First-principles data

CaPtTeO6 (space group P-31c) / r²SCAN / elastic constant C11 260 GPa / elastic constant C12 125 GPa / elastic constant C13 67.4 GPa / elastic constant C33 115 GPa / elastic constant C44 50.3 GPa / elastic constant C15 8.6 GPa
Fe2MgO6Sb (space group P1, no. 1) / r²SCAN+U / elastic constant C44 65.4 GPa / elastic constant C55 77.6 GPa / elastic constant C66 82.6 GPa / elastic constant C14 11.1 GPa / elastic constant C15 1.6 GPa / elastic constant C16 0.1 GPa